Calculated properties

YSc2S2 in R-3m, #166; r²SCAN; Vzz(Y) -1.28 ×10²¹ V/m²; (Vxx − Vyy)/Vzz at the Y site 0.00; Vzz(Sc) -1.29 ×10²¹ V/m²; (Vxx − Vyy)/Vzz at the Sc site 0.00; magnitude of CQ(Sc) 6.88 MHz; max. NQR freq. (Sc) 1.47 MHz
YIrSi2 in Cmcm, #63; r²SCAN; Vzz(Y) 3.66 ×10²¹ V/m²; (Vxx − Vyy)/Vzz at the Y site 0.32
CrVMoO6 in P4_2nm, #102; r2SCAN+U; Vzz(Cr) -2.83 ×10²¹ V/m²; (Vxx − Vyy)/Vzz at the Cr site 0.75; magnitude of CQ(Cr) 10.3 MHz; max. NQR freq. (Cr) 5.61 MHz; Vzz(V) 5.57 ×10²¹ V/m²; (Vxx − Vyy)/Vzz at the V site 0.30
ScPt2Zn2Ga2 in R-3m, #166; r²SCAN; Vzz(Sc) -0.11 ×10²¹ V/m²; (Vxx − Vyy)/Vzz at the Sc site 0.00; magnitude of CQ(Sc) 0.576 MHz; max. NQR freq. (Sc) 0.123 MHz; Vzz(Zn) 6.79 ×10²¹ V/m²; (Vxx − Vyy)/Vzz at the Zn site 0.00
Sc5NiAl4 in P4/mmm; r²SCAN; Vzz(Ni) -0.65 ×10²¹ V/m²; (Vxx − Vyy)/Vzz at the Ni site 0.00; magnitude of CQ(Ni) 2.55 MHz; max. NQR freq. (Ni) 1.28 MHz
AgAl11O17 in Cmcm, #63; r²SCAN; Vzz(Ag) 7.42 ×10²¹ V/m²; (Vxx − Vyy)/Vzz at the Ag site 0.47
Ba2TiSi2O8 in P4bm; r²SCAN; Vzz(Ba) -15.5 ×10²¹ V/m²; (Vxx − Vyy)/Vzz at the Ba site 0.27; magnitude of CQ(Ba) 88.7 MHz; max. NQR freq. (Ba) 44.9 MHz; Vzz(Ti) 1.35 ×10²¹ V/m²; (Vxx − Vyy)/Vzz at the Ti site 0.00
FrLiCdS2 in I-4m2, #119; r2SCAN+rVV10; Vzz(Cd) 4.25 ×10²¹ V/m²; (Vxx − Vyy)/Vzz at the Cd site 0.00; Vzz(S) 6.26 ×10²¹ V/m²; (Vxx − Vyy)/Vzz at the S site 0.88; magnitude of CQ(S) 10.5 MHz; max. NQR freq. (S) 5.89 MHz
LiBaGaSb2 in I-4m2; r2SCAN+rVV10; Vzz(Sb) -28.0 ×10²¹ V/m²; (Vxx − Vyy)/Vzz at the Sb site 0.42; magnitude of CQ(Sb) 368 MHz; max. NQR freq. (Sb) 107 MHz
ordered PtGa0.75Al0.25 in R3, #146; r²SCAN; Vzz(Ga) -3.95 ×10²¹ V/m²; (Vxx − Vyy)/Vzz at the Ga site 0.22; magnitude of CQ(Ga) 16.3 MHz; max. NQR freq. (Ga) 8.23 MHz; Vzz(Al) -1.56 ×10²¹ V/m²; (Vxx − Vyy)/Vzz at the Al site 0.00
Ba6As3Br2Cl in P-3m1, #164; r2SCAN+rVV10; Vzz(Br) -2.42 ×10²¹ V/m²; (Vxx − Vyy)/Vzz at the Br site 0.00; magnitude of CQ(Br) 18.1 MHz; max. NQR freq. (Br) 9.03 MHz; Vzz(Cl) -1.84 ×10²¹ V/m²; (Vxx − Vyy)/Vzz at the Cl site 0.00
Ba3Mg2 in P-3m1, #164; r²SCAN; Vzz(Mg) 0.06 ×10²¹ V/m²; (Vxx − Vyy)/Vzz at the Mg site 0.00; magnitude of CQ(Mg) 0.266 MHz; max. NQR freq. (Mg) 0.080 MHz